| crystal | space group | functional | result |
|---|---|---|---|
| tetragonal DyCo2Ge2 | I4/mmm | DFT (r2SCAN) | Δa/a (%) per 1% ΔV/V 0.37; Δc/c (%) per 1% ΔV/V 0.27 |
| triclinic La2SiO4(CO3) | P-1 | DFT (r2SCAN) | Δa/a (%) per 1% ΔV/V 0.37; percentage b-axis strain at 1% volumetric strain 0.26; Δc/c (%) per 1% ΔV/V 0.34 |
| monoclinic RbLu(SO4)2 | P2/c | DFT (r2SCAN) | Δa/a (%) per 1% ΔV/V 0.42; percentage b-axis strain at 1% volumetric strain 0.10; Δc/c (%) per 1% ΔV/V 0.44 |
| Mg2Si2AsP3 | C2 | DFT (r2SCAN) | Δa/a (%) per 1% ΔV/V 0.45; percentage b-axis strain at 1% volumetric strain 0.24; Δc/c (%) per 1% ΔV/V 0.24 |
| hexagonal SrZnOSe | P6_3mc | DFT (r2SCAN) | Δa/a (%) per 1% ΔV/V 0.27; Δc/c (%) per 1% ΔV/V 0.47 |
| rhombohedral Sr6CaSn(BO3)6 | R-3 | DFT (r2SCAN) | Δa/a (%) per 1% ΔV/V 0.43; Δc/c (%) per 1% ΔV/V 0.14 |
| hexagonal La2Zn6Ge3 | P-62m | DFT (r2SCAN) | Δa/a (%) per 1% ΔV/V 0.32; Δc/c (%) per 1% ΔV/V 0.36 |
| lautite (CuAsS) | Pnma | DFT (r2SCAN) | Δa/a (%) per 1% ΔV/V 0.28; percentage b-axis strain at 1% volumetric strain 0.39; Δc/c (%) per 1% ΔV/V 0.33 |
| triclinic Cu4NiSi2S7 | P1 | DFT (r2SCAN) | Δa/a (%) per 1% ΔV/V 0.31; percentage b-axis strain at 1% volumetric strain 0.35; Δc/c (%) per 1% ΔV/V 0.32 |
| orthorhombic SrAu2 | Imma | DFT (r2SCAN) | Δa/a (%) per 1% ΔV/V 0.15; percentage b-axis strain at 1% volumetric strain 0.66; Δc/c (%) per 1% ΔV/V 0.19 |
| monoclinic La2W3O12 | C2/c | DFT (r2SCAN) | Δa/a (%) per 1% ΔV/V 0.34; percentage b-axis strain at 1% volumetric strain 0.37; Δc/c (%) per 1% ΔV/V 0.30 |
| monoclinic Ag3BiCd2O6 | C2/m | DFT (r2SCAN) | Δa/a (%) per 1% ΔV/V 0.43; percentage b-axis strain at 1% volumetric strain 0.46; Δc/c (%) per 1% ΔV/V 0.07 |
| tetragonal La2RhIn8 | P4/mmm | DFT (r2SCAN) | Δa/a (%) per 1% ΔV/V 0.33; Δc/c (%) per 1% ΔV/V 0.34 |
| orthorhombic Ba4AgCuO6 | Cmcm | DFT (r2SCAN) | Δa/a (%) per 1% ΔV/V 0.19; percentage b-axis strain at 1% volumetric strain 0.38; Δc/c (%) per 1% ΔV/V 0.44 |
| monoclinic ScSe2 | C2/m | DFT (r2SCAN) | Δa/a (%) per 1% ΔV/V 0.57; percentage b-axis strain at 1% volumetric strain 0.28; Δc/c (%) per 1% ΔV/V 0.20 |
| SrCa3Cu2O6 | Cm | DFT (r2SCAN) | Δa/a (%) per 1% ΔV/V 0.25; percentage b-axis strain at 1% volumetric strain 0.26; Δc/c (%) per 1% ΔV/V 0.50 |
| monoclinic Zn2Sn3O8 | C2/m | DFT (r2SCAN) | Δa/a (%) per 1% ΔV/V 0.58; percentage b-axis strain at 1% volumetric strain 0.17; Δc/c (%) per 1% ΔV/V 0.17 |
| o-SiP2 | Pbam | r²SCAN+rVV10 | Δa/a (%) per 1% ΔV/V 0.50; percentage b-axis strain at 1% volumetric strain 0.46; Δc/c (%) per 1% ΔV/V 0.04 |
| Cu2HgSnTe3S | Cm | r²SCAN+rVV10 | Δa/a (%) per 1% ΔV/V 0.36; percentage b-axis strain at 1% volumetric strain 0.33; Δc/c (%) per 1% ΔV/V 0.32 |
| monoclinic LaY3O6 | C2 | DFT (r2SCAN) | Δa/a (%) per 1% ΔV/V 0.34; percentage b-axis strain at 1% volumetric strain 0.32; Δc/c (%) per 1% ΔV/V 0.35 |
| orthorhombic CrB | - | DFT (r2SCAN) | Δa/a (%) per 1% ΔV/V 0.35; percentage b-axis strain at 1% volumetric strain 0.32; Δc/c (%) per 1% ΔV/V 0.33 |
| orthorhombic NiCr2O4 | Ima2 | r²SCAN+U | Δa/a (%) per 1% ΔV/V 0.17; percentage b-axis strain at 1% volumetric strain 0.51; Δc/c (%) per 1% ΔV/V 0.32 |
| tetragonal MnCo2Ga3 | P4/mmm | DFT (r2SCAN) | Δa/a (%) per 1% ΔV/V 0.34; Δc/c (%) per 1% ΔV/V 0.33 |
| hexagonal EuPdP | P6_3/mmc | DFT (r2SCAN) | Δa/a (%) per 1% ΔV/V 0.20; Δc/c (%) per 1% ΔV/V 0.60 |
| orthorhombic PbS | Cmcm | r²SCAN+rVV10 | Δa/a (%) per 1% ΔV/V 0.28; percentage b-axis strain at 1% volumetric strain 0.58; Δc/c (%) per 1% ΔV/V 0.14 |
| CaCu5-type ThIr5 | - | DFT (r2SCAN) | Δa/a (%) per 1% ΔV/V 0.36; Δc/c (%) per 1% ΔV/V 0.27 |
| orthorhombic BaCuO2 | Cmcm | DFT (r2SCAN) | Δa/a (%) per 1% ΔV/V 0.60; percentage b-axis strain at 1% volumetric strain 0.12; Δc/c (%) per 1% ΔV/V 0.29 |
| chalcopyrite CdSnP2 | - | r²SCAN+rVV10 | Δa/a (%) per 1% ΔV/V 0.33; Δc/c (%) per 1% ΔV/V 0.33 |
| MnB4O7 | Cmcm | r²SCAN+U | Δa/a (%) per 1% ΔV/V 0.27; percentage b-axis strain at 1% volumetric strain 0.37; Δc/c (%) per 1% ΔV/V 0.35 |
| monoclinic Co(C10H8N2)(C2O4) | C2 | r²SCAN+rVV10 | Δa/a (%) per 1% ΔV/V 0.37; percentage b-axis strain at 1% volumetric strain 0.22; Δc/c (%) per 1% ΔV/V 0.69 |
| CaIrO3 | Cmcm | DFT (r2SCAN) | Δa/a (%) per 1% ΔV/V 0.26; percentage b-axis strain at 1% volumetric strain 0.49; Δc/c (%) per 1% ΔV/V 0.25 |
| Mn5O8 | C2/m | r²SCAN+U | Δa/a (%) per 1% ΔV/V 0.33; percentage b-axis strain at 1% volumetric strain 0.29; Δc/c (%) per 1% ΔV/V 0.28 |